Computed values

| Compound | Space group | Case | Theory | Result | experiment |
|---|---|---|---|---|---|
| potassium indium titanium oxide KInTi₂O₆ | P4/mmm | under an applied pressure of 5 GPa | r2SCAN | lattice parameter a 3.865 Å; cell parameter along the c axis 7.537 Å; crystallographic density D_x 5.099 g/cm3; mean nearest-neighbor separation 2.054 Å; average of the 6 shortest interatomic distances from the Ti site 1.926 Å | - |
| Al₂PSb | R3m | under an applied pressure of 8 GPa | r2SCAN | lattice parameter a 3.979 Å; cell parameter along the c axis 19.68 Å; crystallographic density D_x 3.817 g/cm3; mean nearest-neighbor separation 2.381 Å | - |
| mercury cobalt fluoride HgCo₅F₁₂ | Cmmm | - | PBE+U | lattice parameter a 6.839 Å; b 6.896 Å; cell parameter along the c axis 9.879 Å | - |
| thallium fluoride (TlF) | Fm-3m | - | r2SCAN+rVV10 | lattice parameter a 5.512 Å; crystallographic density D_x 8.857 g/cm3; mean nearest-neighbor separation 2.756 Å | TlF (orthorhombic, Pbcm): density 8.36 g/cm³ |